SiO2(101) (α-cristobalite, 4.9 single silanols/nm²), band of the O-H stretch of OH bonded to Si (one mode per cell) at the reacting site after the step Si-O-H* + HfCl4 → Si-O-HfCl3* + HCl (earlier: SiCl4 binds at O-H and loses Cl as HCl, then H2O replaces the grafted group's Cl with OH, releasing HCl (three times)), A_cell = 1.6 nm² by GGA-PBEsol (remark: not checked against measurements; the product may have lower forms; rough, from few k-points) → IR band intensity per simulation cell (sum over both field directions parallel to the surface) 59 km/mol
H-terminated Si(110) (apart from the reaction site), band of the bend of SiH bonded to Ge and two Si (mixed with the wag of PH2 bonded to Ge; 3 modes per cell) at the reacting site after the step PH3(g) → PH2* + H* (at two bonded surface atoms (bare Ge and bare Ge)), A_cell = 1.3 nm² by r2SCAN+rVV10 (remark: not checked against measurements; the product may have lower forms) → IR intensity per cell with the field normal to the surface 4.8 km/mol
hydroxylated (-111)-oriented monoclinic HfO2 surface with 2.3 × 10¹⁴ terminal and 2.3 × 10¹⁴ bridging OH per cm², band of the Hf-O stretch of O bonded to three Hf and Si (mixed with the skeletal bend at Si bonded to two Cl, two O and Si; one mode per cell) at the reacting site after the step O-H* + Si2Cl6 → O-Si(SiCl3)Cl2* + HCl (SiCl3 = trichlorosilyl), A_cell = 1.3 nm² by rev-vdW-DF2 (remark: not checked against measurements; the product may have lower forms; less sure, as it couples to atoms that were held) → IR intensity per cell with the field normal to the surface 2.0 km/mol
amorphous InGaZnO4 surface with 6.9 OH groups per nm², band of the Ga-O stretch of OH bonded to Ga (mixed with the motion of the slab's own bonds; the higher in wavenumber of 2 such; one mode per cell) at the reacting site after the step O-H* + AlMe3 → O-AlMe2* + CH4, A_cell = 1.2 nm² by GGA-PBEsol (remark: not checked against measurements; one small patch, and a learned potential made the glass; the product may have lower forms; rough, from few k-points) → IR band intensity per simulation cell (sum over both field directions parallel to the surface) 250 km/mol